Calculated properties

We ran PBEsol+SOC on Pb_Mg in Mg4As3 (space group I-43d) (1 in every 16 substituted) and found that its DOS within ~0.4 eV of EF is 0.477 states/eV per atom. We ran GGA-PBEsol on the Cs2PdTe2(0 1 0) surface (space group Immm) (slab thickness = 16.4 Å) and found that its E_vac − E_CBM is 3.38 eV. We ran MS1 on RbGdO2 (space group R-3m) and found that its magnetization M is 1.75 μB/atom. When the MgPd2Zn(1 1 0) surface (space group P4/mmm) (slab thickness = 8.3 Å) is calculated with vdW-DF3-opt1, the E_vac − EF is 4.35 eV. We ran GGA-PBEsol on La_Ru⁰ in LaNiRuGe2 (space group I-4m2) (25-atom cell, chemical potentials of the pure elements) and found that its E_form is 1.93 eV. We ran GGA-PBEsol on the CoNiCu2(11-20) surface (space group P-6m2) (slab thickness = 3.7 Å) and found that its surface energy σ is 2.33 J/m². We ran GGA-PBEsol on Vac_O⁰ in MgScNO (space group P4/mmm) (32-atom cell, chemical potentials of the pure elements) and found that its E_form is 6.54 eV. We ran GGA-PBEsol on Te_S (site 2 of 2) in a sheet of ZrS2I2 (1 in every 12 substituted) and found that its E_vac − E_CBM is 4.62 eV. When the Ga3BN2P2(11-20) surface (space group P3m1) (slab thickness = 8.3 Å) is calculated with MGGAC, the valence band maximum below the vacuum level is 5.48 eV. When the BaMgSnAs2(1 0 0) surface (space group Cmc21) (slab thickness = 4.5 Å) is calculated with r2SCAN meta-GGA (remark: doubtful: it includes the strain energy of another functional's geometry), the surface energy σ is 0.46 J/m². We ran HSE06 hybrid DFT on Ba2InO3F (space group P4/nmm) and found that its mean atomic volume is 17.3 Å³/atom. When the InGa3N2As2(11-20) surface (space group P3m1) (slab thickness = 5.4 Å) is calculated with TM (remark: doubtful: it includes the strain energy of another functional's geometry), the surface energy σ is 0.33 J/m². When Na_Si in orthorhombic PtSi (1 in every 16 substituted) is calculated with r2SCAN meta-GGA, the DOS within ~0.4 eV of EF is 0.214 states/eV per atom. We ran r2SCAN meta-GGA on the In3GaAsSb3(11-20) surface (space group R3m) (slab thickness = 8.9 Å) and found that its average nearest-neighbor distance is 2.688 Å, its film thickness t from the outermost nuclear positions is 7.668 Å and its shortest interatomic distance is 2.621 Å. We ran r²SCAN+D3(BJ)-ATM on Ba2SrHf2O7 (space group I4/mmm) and found that its calculated largest energy gap near the Fermi level is 4.162 eV and its calculated occupied-unoccupied gap is 4.162 eV. When the (10-10) surface of MgAu2Ga (space group P63/mmc) (11.4 Å film) is calculated with GGA-PBEsol, the surface energy σ is 1.37 J/m².